formula  case  method  remark  transition level above valence band of 4H-SiC (+2/+1) [eV]  transition level above valence band of 4H-SiC (+1/0) [eV]
N on Si's site with added H near the interface of nitrided SiO2 on 4H-SiC(11-20)  2.3 Å into the 4H-SiC from interface 1  HISS  one site in one model; a metastable level in HSE06; the passivant doesn't stay bonded at the defect; includes a wider rearrangement of the stack; its depth differs with its charge; the same calculation in HSE06 missed its lab check  1.48  0.87